Calculated properties

Crystal & Case & Theory & Remark & TS Ta···F distance (bond cleavage) [angstrom] & Magnitude of the TS imaginary frequency with the slab atoms held fixed [1/cm] & net charge on the adsorbate at the saddle point (Bader partitioning) [e] & Zero-point energy correction to the forward activation energy [eV] \\
\hline
TaF$_5$(ads) → TaF$_4$(ads) + F(ads) on TaSi$_2$(10-12) (Si termination, I precoverage 6.5 nm⁻²) & surface cell area 1.53 nm² & rev-vdW-DF2 & the search may have missed a lower arrangement of the layer & 4.20 & 113 & -0.48 & -0.02 \\